Calculated properties

crystal, theory, remark, result
amorphous Fe–P alloy (88 at.% Fe and 12 at.% P), DFT-r2SCAN, a learned potential made the glass, density 7.288 g/cm³; mean coordination 12.4; mean bond length 2.575 Å; formation energy -0.0144 eV/atom
a-SiLaOx (Si:La = 63:37), r2SCAN+rVV10, a learned potential made the glass, density 4.082 g/cm³; Young's modulus 71.7 GPa; mean coordination of the cations 5.20; mean bond length 2.086 Å; formation energy -3.29 eV/atom